Simulation summary

Br1 I2 Na3(11-20) (P-6m2) (8.6 Å thin film) was studied in DFT-LDA (remark: doubtful: it includes the strain energy of another functional's geometry), where its surface formation energy equals 0.23 J m⁻².